{"compound": "RbPrNb2O7", "space_group": "Imma", "method": "r2SCAN", "electron mass (along a) [m_e]": 0.38, "electron mass (along c) [m_e]": 0.46}
{"compound": "Na2CaVO(PO4)2", "space_group": "Pnma", "method": "r2SCAN+U", "electron mass (along b) [m_e]": 5.9, "electron mass (along c) [m_e]": 46}
{"compound": "SrBiBSe4", "space_group": "C2/m", "method": "r2SCAN+rVV10", "electron mass (along b) [m_e]": 0.20, "electron mass (at 6° from a) [m_e]": 3.3, "electron mass (at 6° from the normal to the ab plane) [m_e]": 5.0}
{"compound": "Ba9Ta2(N3)N9", "space_group": "P-1", "method": "r2SCAN", "electron mass (at 17° from the normal to the bc plane) [m_e]": 3.1, "electron mass (at 19° from [1−11]) [m_e]": 6.9, "electron mass (at 16° from b) [m_e]": 9.6}
{"compound": "CsCdIBr2", "space_group": "P2_1/m", "method": "r2SCAN+rVV10", "electron mass (along [101]) [m_e]": 0.40, "electron mass (along b) [m_e]": 0.46, "electron mass (along [10−1]) [m_e]": 0.56}
{"compound": "CaBiO3", "space_group": "C2/c", "method": "r2SCAN", "electron mass (at 5° from the normal to the ab plane) [m_e]": 0.36, "electron mass (along b) [m_e]": 0.82, "electron mass (at 5° from a) [m_e]": 0.91}
{"compound": "CsHgBr", "space_group": "Fmmm", "method": "r2SCAN+rVV10", "electron mass (along a) [m_e]": 0.20, "electron mass (along b) [m_e]": 0.80, "electron mass (along c) [m_e]": 3.2}
{"compound": "CeNI", "space_group": "P4/nmm", "method": "r2SCAN+rVV10", "electron mass (in the ab plane) [m_e]": 15}
{"compound": "calcium tungsten oxide", "space_group": "I4_1/amd", "method": "r2SCAN", "electron mass (in the ab plane) [m_e]": 1.3, "electron mass (along c) [m_e]": 1.1}
{"compound": "K2CdZn2O4", "space_group": "C2/m", "method": "r2SCAN", "electron mass (along b) [m_e]": 0.33, "electron mass (along a) [m_e]": 0.38, "electron mass (normal to the ab plane) [m_e]": 0.41}
{"compound": "C20H17NO", "space_group": "P-1", "method": "r2SCAN+rVV10", "electron mass (at 19° from the normal to the ab plane) [m_e]": 4.7, "electron mass (at 8° from [11−1]) [m_e]": 6.8, "electron mass (at 20° from [1−10]) [m_e]": 13}
{"compound": "MgZn2Mn3O8", "space_group": "P1", "method": "r2SCAN+U", "electron mass (at 18° from the normal to the ac plane) [m_e]": 2.4, "electron mass (at 15° from [10−1]) [m_e]": 3.5, "electron mass (at 14° from [101]) [m_e]": 6.2}
{"compound": "LiFeGaF6", "space_group": "P4_2nm", "method": "r2SCAN+U", "electron mass (in the ab plane) [m_e]": 0.61, "electron mass (along c) [m_e]": 0.56}
{"compound": "AgUBr6", "space_group": "P-31m", "method": "r2SCAN+rVV10", "electron mass (in the ab plane) [m_e]": 8.6, "electron mass (along c) [m_e]": 4.1}
{"compound": "AuV2S4", "space_group": "Imm2", "method": "r2SCAN", "electron mass (along c) [m_e]": 3.2, "electron mass (along a) [m_e]": 3.7}
{"compound": "KGaTe2", "space_group": "C2/c", "method": "r2SCAN+rVV10", "electron mass (at 8° from a) [m_e]": 0.31, "electron mass (along b) [m_e]": 0.32, "electron mass (at 8° from the normal to the ab plane) [m_e]": 1.6}
{"compound": "CaAu2GeSe2S2", "space_group": "C2", "method": "r2SCAN+rVV10", "electron mass (along b) [m_e]": 0.24, "electron mass (along c) [m_e]": 0.27, "electron mass (normal to the bc plane) [m_e]": 0.60}
{"compound": "K2HfSnS4", "space_group": "P2/m", "method": "r2SCAN+rVV10", "electron mass (along b) [m_e]": 0.28, "electron mass (at 2° from [101]) [m_e]": 1.1, "electron mass (at 5° from [10−1]) [m_e]": 20}
{"compound": "C12H9Br2IN2Zn", "space_group": "P-1", "method": "r2SCAN+rVV10", "electron mass (at 12° from the normal to the ac plane) [m_e]": 2.8, "electron mass (at 17° from the normal to the bc plane) [m_e]": 8.0, "electron mass (at 7° from c) [m_e]": 17}
{"compound": "Li2MnSiS4", "space_group": "I-4", "method": "r2SCAN", "electron mass (in the ab plane) [m_e]": 3.3, "electron mass (along c) [m_e]": 8.9}
{"compound": "ordered Ba1.5Ca0.5GeO3", "space_group": "P-3m1", "method": "r2SCAN", "electron mass (in the ab plane) [m_e]": 0.80, "electron mass (along c) [m_e]": 3.0}
{"compound": "Sr2BiAuO6", "space_group": "C2/m", "method": "r2SCAN", "electron mass (at 11° from a) [m_e]": 1.4, "electron mass (along b) [m_e]": 1.9, "electron mass (at 11° from the normal to the ab plane) [m_e]": 2.6}
{"compound": "PbSb2Te4", "space_group": "R-3m", "method": "r2SCAN+rVV10", "electron mass (in the ab plane) [m_e]": 0.15, "electron mass (along c) [m_e]": 0.54}
{"compound": "C10H17ON", "space_group": "P1", "method": "r2SCAN+rVV10", "electron mass (at 3° from c) [m_e]": 2.3, "electron mass (at 17° from a) [m_e]": 2.7, "electron mass (at 14° from the normal to the ac plane) [m_e]": 4.4}
{"compound": "zinc silicofluoride", "space_group": "R-3", "method": "r2SCAN", "electron mass (in the ab plane) [m_e]": 0.60, "electron mass (along c) [m_e]": 0.55}
{"compound": "Ca5Sn2As6", "space_group": "Pbam", "method": "r2SCAN+rVV10", "electron mass (along c) [m_e]": 0.15, "electron mass (along b) [m_e]": 0.22, "electron mass (along a) [m_e]": 0.27}
{"compound": "C11H15N5O6", "space_group": "P21", "method": "r2SCAN+rVV10", "electron mass (along a) [m_e]": 5.8, "electron mass (along b) [m_e]": 17}
{"compound": "C14H14N4O2", "space_group": "P-1", "method": "r2SCAN+rVV10", "electron mass (normal to the bc plane) [m_e]": 6.2, "electron mass (along b) [m_e]": 9.4, "electron mass (normal to the ab plane) [m_e]": 27}
{"compound": "Ba2PrUO6", "space_group": "I4/m", "method": "r2SCAN+U", "electron mass (in the ab plane) [m_e]": 2.6, "electron mass (along c) [m_e]": 1.9}
{"compound": "Ba3SnTa2O9", "space_group": "P-3m1", "method": "r2SCAN", "electron mass (in the ab plane) [m_e]": 1.9, "electron mass (along c) [m_e]": 4.7}
{"compound": "Ca2ThSi8O20", "space_group": "I422", "method": "r2SCAN", "electron mass (in the ab plane) [m_e]": 0.56, "electron mass (along c) [m_e]": 0.53}
{"compound": "RbNaMo3O10", "space_group": "Pnma", "method": "r2SCAN", "electron mass (along b) [m_e]": 0.78}